r2SCAN predicts that an O atom (bonded to 3 In and 1 Ga; 3.53 Å from the defect) at an O vacancy (charge +2; the missing O was bonded to 3 In and 1 Ga; nearest metals Ga at 1.6 Å, In at 2.1 Å, In at 2.5 Å, In at 2.8 Å and In at 3.3 Å) in amorphous InGaZnO_x (In/Ga/Zn molar ratio 4/1/1) (remark: not checked against measurements; a learned potential made the glass; without the cell's charged background, about 0.2 eV higher per unit of positive charge; with the core hole its sign may differ) has an initial-state O 1s binding-energy shift (relative to its element's mean in the defect-free film) of 0.17 eV and an initial-state O 1s binding-energy shift (relative to the same atom without the defect) of -0.04 eV. r2SCAN+rVV10 predicts that single-atom V on a suspended graphene sheet with a 4N-substituted divacancy rim (at the transition state for passing through) has a distance from the sheet's mid-plane of 0.01 Å, a Bader charge of V of 1.53 e, a Hirshfeld moment of V of 2.43 μB, a net spin moment of 3 μB, a shortest V-N distance of 1.95 Å and a deformation energy of the sheet of 0.67 eV. RPBE + defect scattering theory predicts that nitrogen displaced off-center from the molybdenum lattice site in Mo [Im-3m] has a residual resistivity in the dilute limit of 7.88 μΩ cm per at.%. HSE06 + Boltzmann transport with a constant mean free path gives TiRuGe [Ima2] (r2SCAN structure, axes c < a < b) (remark: not checked against measurements) a transverse orbital magnetoresistance Δρ/ρ (averaged over three axes, with field times mean free path at 100 T nm) of 1.5 %, a transverse orbital magnetoresistance Δρ/ρ (averaged over three axes, with field times mean free path at 1000 T nm) of 44 %, a longitudinal orbital magnetoresistance Δρ/ρ (averaged over three axes, with field times mean free path at 100 T nm) of 0.50 % and a longitudinal orbital magnetoresistance Δρ/ρ (averaged over three axes, with field times mean free path at 1000 T nm) of 8.2 %. HSE06 + transition-state theory with r2SCAN prefactors predicts that O-vacancy defect in a-In-Ga-Zn-O of metal composition In:Ga:Zn = 1:1:2 (atomic) (162-atom sample no. 3) (remark: a learned potential made the glass; not checked against measurements) has a log10 of the defect's diffusivity in cm²/s (at 100 °C, Fermi level at the conduction band minimum, with trapping at charge 0) of -20.6, a log10 of the defect's diffusivity in cm²/s (at 200 °C, Fermi level at the conduction band minimum, with trapping at charge 0) of -16.2, a log10 of the defect's diffusivity in cm²/s (at 300 °C, Fermi level at the conduction band minimum, with trapping at charge 0) of -13.3 and a log10 of the defect's diffusivity in cm²/s (at 400 °C, Fermi level at the conduction band minimum, with trapping at charge 0) of -11.4. RPBE on r2SCAN geometries gives Co in solid solution in Nb4N3 [I4/mmm] (rich limits set by the pure elements or spontaneous vacancies, ignoring other compounds) (remark: not checked against measurements) an equilibrium activation energy of diffusion as an interstitial, from its most stable site (Nb-rich) of 3.63 eV and an equilibrium activation energy of diffusion as an interstitial, from its most stable site (N-rich) of 5.00 eV. PBE0-D3(BJ) on r2SCAN+rVV10 geometries predicts that the reaction Si-H + HCl → Si-Cl + H2 of one molecule with one Si-H bond in hydrogenated amorphous silicon carbide (a-SiC:H, 42 at.% H, Si40C44H60 cell) (at one 1.48 Å bond picked as typical, with the attacked Si bonded to H at 1.48, C at 1.92, C at 1.93 and C at 2.03 Å, and the leaving H to 1 Si) (remark: the glass is a bond-switching model) has a computed gap of the cell at Γ (before the molecule comes) of 4.47 eV, a computed gap of the cell at Γ (with the molecule beside it, before it reacts) of 4.47 eV, a computed gap of the cell at Γ (at the transition state) of 3.65 eV and a computed gap of the cell at Γ (in the product) of 4.46 eV. r2SCAN gives Er-substituted polar orthorhombic ZrO2 with Er on 6.25% of cation sites and 1.56% of the O sites vacant to compensate it (stress-free, one quasi-random Zr30Er2O63 cell) (remark: not checked against measurements) a lattice constant a of 5.294 Å, a lattice constant b of 5.086 Å and a lattice constant c of 5.124 Å.